formula, symmetry, case, functional, remark, result
BaSrSbI, R3m, -, HSE, -, calculated minimum direct energy gap 1.906 eV; G_Hill 12.20 GPa; polycrystalline Young's modulus (Hill) 30.81 GPa; elastic stiffness constant C11 42.50 GPa; elastic stiffness constant C12 14.35 GPa; elastic stiffness constant C13 13.64 GPa
Pd3In7, Im-3m, +1.2% uniaxial strain along [001], r²SCAN, -, calculated density 8.610 g/cc; average nearest-neighbour interatomic distance 2.794 angstrom; shortest bond length from Pd to its first coordination sphere 2.778 angstrom; maximum first-shell bond length around palladium 2.927 angstrom; mean transverse normal strain -0.317 %
C6H4ClNO2, P-1, -, HSE06+D3, -, calculated minimum direct energy gap 4.657 eV
rhombohedral VMgBr6, R-3, "biaxial ε∥ = -3%, (0001) plane", GGA-PBEsol, -, volume per atom 24 Å³ per atom
Hf2VSi2Ge, Cmmm, -, r²SCAN+SOC, -, DOS within ~0.2 eV of EF 0.592 states/eV per atom
tetragonal TaPb2O4, I4/mmm, -, WC, doubtful: it includes the strain energy of another functional's geometry, heat of formation -1.8 eV/atom
CsLaZnF6, P312, -, GGA-PBEsol, -, electron band mass 0.61 m_e
cubic AlFe2V, Fm-3m, "biaxial ε∥ = -0.5%, (001) plane", r²SCAN, -, volume per atom 11 Å³ per atom